Simulation summary

## Ba2HgTe2F2 (space group P-4m2)
SevenNet-0 (machine-learned potential) results
volume per atom: 29.5 Å3/atom

## tetragonal ZrTaNb (space group I4mm, tetragonal)
DFT-PBEsol results
elastic stiffness c13: 102.1 GPa
elastic stiffness c33: 207.5 GPa
elastic stiffness c44: 33.52 GPa
Drude ħω_p (rms average over x, y and z): 5.615 eV
free-carrier plasma energy in the ab plane: 6.101 eV
unscreened plasma frequency along c: 4.487 eV

## tetragonal ordered BaSr$_{0.5}$Ca$_{3.5}$Zn (space group I4mm, tetragonal), using the Ba$_2$SrCa$_7$Mg$_2$ cell parameters
DFT-PBEsol results
lowest Γ-point phonon frequency excluding acoustic modes (imaginary reported as negative): 38.50 1/cm

## monoclinic Cs$_4$AuAgAs$_2$ (space group C2/m, monoclinic)
MS1 results
formation enthalpy: -0.48 eV/atom

## rhombohedral MgGeN$_2$ (space group R3m, rhombohedral), +1% strain along [0001], no Poisson relaxation
AM05 results
E(ε) − E(0): 1.164 meV per atom
uniaxial tensile stress (negative in compression): 2.797 GPa

## tetragonal SrRhAl$_4$Si$_2$ (space group P4/mmm, tetragonal)
DFT-PBEsol results
formation enthalpy: -0.55 eV/atom

## KAuCl2 (space group P6_3/mmc)
DFT-PBEsol results
bulk modulus B$_0$: 11 GPa

## trigonal Sc$_2$LiGa$_3$ (space group P3m1, trigonal)
DFT-PBEsol results
formation enthalpy: -0.52 eV/atom

## Mo2Ag2Cu (space group I4mm)
EAM (force field) results
remark: doubtful: it relaxed to a cell whose proportions differ from the given one's by over 8%
bulk modulus B$_0$: 122 GPa

## tetragonal Li$_3$Hg$_2$In$_3$Te$_8$ (space group P$\bar{4}$, tetragonal)
SevenNet-l3i5 (machine-learned potential) results
bulk modulus B$_0$: 26 GPa

## rhombohedral TiAs$_2$S$_6$ (space group R3, rhombohedral), under biaxial strain of -1.5% in the (0001) plane
r2SCAN+D3(BJ) results
volume per atom: 22.9 Å3/atom

## rhombohedral Ag$_2$Ni$_3$Sn$_2$ (space group R$\bar{3}$m, rhombohedral)
DFT-PBEsol results
elastic stiffness c33: 185.0 GPa
elastic stiffness c44: 27.40 GPa
Poisson's ratio (Hill): 0.369
longitudinal acoustic velocity (polycrystalline average): 4.312 km/s
transverse acoustic velocity v$_T$ in polycrystalline form: 1.963 km/s
Debye temperature from elastic constants: 264.9 K